[r²SCAN] IrNb3S6 (P6322): states at the Fermi level = 0.24 per eV per atom
[HSE] VBr4 (P-42m, #111): sizes of the largest moments within atomic spheres (V) = 0.97 μB
[HSE] K2FePu3O12 (C2/m, #12): calculated band gap = 2.1 eV
[r²SCAN] La3Ga2 (C2/c): elastic constant (C11) = 73.7 GPa, elastic constant (C12) = 38.2 GPa, elastic constant (C13) = 27.6 GPa, elastic constant (C22) = 67.9 GPa, elastic constant (C23) = 37.3 GPa, elastic constant (C33) = 95.2 GPa
[HSE] NaSr2InCl6 (R3, #146): calculated least direct gap = 4.40 eV, calculated band gap with spin-orbit coupling = 4.38 eV
[r²SCAN+U] V2Si2O7 (P-1): hole mass (at 8° from b) = 5.2 m_e, hole mass (at 10° from the normal to the bc plane) = 7.5 m_e
[r²SCAN] Ba3Mg4Ag2 (C2/m, #12): mean Bader charge (Ba) = 1.03 e, mean Bader charge (Mg) = 0.24 e, mean Bader charge (Ag) = -2.02 e
[r²SCAN] Ho3Cu4Sn4 (Immm, #71): absorption of a small sphere in water (400 to 700 nm) = 12 μm²/μm³, absorption of a small sphere in water (700 to 1350 nm) = 4.9 μm²/μm³
[r²SCAN+rVV10] NaTl2NpCl8 (P2/m, #10): sizes of spin moments (with spin-orbit coupling, Np) = 2.65 μB, net spin moment (with spin-orbit coupling) = 1.88 μB per formula unit
[r²SCAN] BaNdCuO2(BO3) (P4bm): elastic constant (C11) = 267 GPa, elastic constant (C12) = 94.1 GPa, elastic constant (C13) = 58.7 GPa, elastic constant (C33) = 159 GPa, elastic constant (C44) = 47.7 GPa, elastic constant (C66) = 74.1 GPa
[r²SCAN] LaGdN2 (R-3m, #166): mean electron mass = 0.23 electron masses
[r²SCAN shifted to the HSE06 gap] KCuC2 (P4_2/mmc, #131): refractive index at 589 nm (across c) = 2.17, refractive index at 589 nm (along c) = 1.75